formula; space group; system; method; remark; result
free-standing (-101) slab of monoclinic (P21/c) HfO2 with 8 cation layers; -; with 5 H2O taken up on each face per 35 Å² cell; one-shot HSE06 on r²SCAN+rVV10 orbitals and geometries; "not checked against measurements; some molecules are loosely bound and turn easily; sensitive to the arrangement of H"; ΔIP vs. bare film (bulk VBM reference, mean of both surfaces) -1.03 eV
low-density amorphous InGaZnO4 (4.75 g/cm³); -; "Zn atom (bonded to 4 O and 1 H; to 4 O without the defect; 2.13 Å from the defect) at interstitial H (charge -1; as H on metal; nearest metals Zn at 1.6 Å, In at 2.1 Å, Zn at 2.1 Å, Ga at 3.0 Å and In at 3.2 Å)"; r²SCAN; "not checked against measurements; a learned potential made the glass; usually not the lowest form at this charge; without the cell's charged background, about 0.2 eV higher per unit of positive charge; with the core hole its sign may differ"; "ΔEB(Zn 1s, initial state) with respect to the pristine-film Zn average 0.16 eV; initial-state chemical shift of the Zn 1s XPS binding energy from the same atom's defect-free value -0.07 eV"
adsorbate-free Ru(0001); -; "O atom (bonded to H and C, and to Ru of the surface; donating an H bond to O) of intact adsorbed acetylacetone (enol), coverage 0.99 per nm²"; PBEsol ΔSCF on r²SCAN+rVV10 geometries; its lab check passed, but had no case like this; Fermi-referenced O 1s XPS binding energy calibrated to a single measured peak 532.70 eV
gas-phase reaction Hf(NiPr2)4 → HfH(NiPr2)3 + iPrN=CMe2; -; -; transition-state theory on PBE0-D3(BJ)//ωB97M-V; not checked against measurements; "decadic logarithm of k∞ in s⁻¹ at a temperature of 200 °C -6.0; decadic logarithm of k∞ in s⁻¹ at a temperature of 300 °C -2.7; decadic logarithm of k∞ in s⁻¹ at a temperature of 400 °C -0.4"
amorphous indium-zinc oxide (1:3 In:Zn); -; "O atom (bonded to 2 In and 2 Zn; 3.07 Å from the defect) at an O vacancy holding two H (charge +2; as one H on metal and a hydroxyl; the missing O was bonded to 1 In and 3 Zn; nearest metals Zn at 2.0 Å, Zn at 2.3 Å, Zn at 2.4 Å, In at 2.4 Å and Zn at 3.2 Å)"; LAK on r²SCAN geometries; "such values missed their lab check; a learned potential made the glass; the sign means little, as η is near 1"; C_Q(¹⁷O) 3.18 MHz
one added water molecule (whole or as two hydroxyls) in amorphous Ga-Zn oxide (Ga:Zn = 1:5); -; charge 0, as two hydroxyls, with O bonded to Ga at 1.89 Å, Zn at 1.98 Å, and O bonded to Zn at 1.95 Å, Zn at 2.02 Å, Zn at 2.11 Å; r²SCAN; a learned potential made the glass; "highest harmonic frequency from a partial Hessian of the defect atoms only 3744 1/cm; average partial charge of that oxygen from Bader analysis -1.27 e"
gas-phase reaction Ru(CO)4(CNMe) → Ru(CO)3(CNMe) + CO; -; CNMe: methyl isocyanide; a collision-limit estimate on PBE0-D3(BJ); not checked against measurements; "upper bound on log10(k∞/s⁻¹) at 200 °C 2.9; upper bound on log10(k∞/s⁻¹) at 300 °C 5.6; upper bound on log10(k∞/s⁻¹) at 400 °C 7.5"
nitrogen vacancy near the Si2N2O/Si(001) interface; -; 1.7 Å into the amorphous Si2N2O from interface 2, at a site bonded to 3 Si, Fermi level at the VBM of Si, against N2 molecules; HSE; "one site in one model; not checked against measurements"; "E_f (q = 0) 3.50 eV; E_f (q = -1) 4.57 eV"
the gas-phase dissociative ionization e⁻ + MgCl(SH) → MgCl + SH⁺ + 2 e⁻; -; -; CCSD(T)//ωB97X-D3(BJ); not checked against measurements; thermodynamic threshold energy at 0 K 13.89 eV
Σ51 (1 1 10)[1-10] symmetric tilt grain boundary in bcc Mo; -; -; PBEsol + Landauer transport; the same calculation in r2SCAN missed its lab check; "area-normalized resistance 0.582 fΩ m²; 1 − T̄ (T̄ = mean electron transmission probability) 42.6 %; Landauer conductance per unit area 0.7323 ×10¹⁵ S/m²"
Ge; Fd-3m; under a constant hydrostatic tension of 2 GPa, in tension along [100], other stresses relaxed, stress and strain counted from the hydrostatic state; r²SCAN; -; ρv² of the slowest elastic wave at 25% elongation 10.0 GPa
decomposition of surface-bound CH3NHCHCH2 to surface-bound CH3NHCCH2 and hydrogen adatom on Co(0001); -; -; rev-vdW-DF2; -; "C-H bond length in the transition state (breaking bond) 1.61 Å; magnitude of the imaginary frequency at the transition state in the rigid-slab approximation 815 1/cm; total net Bader charge of the adsorbed species in the TS geometry -0.39 e; ZPVE correction to the forward barrier height -0.15 eV"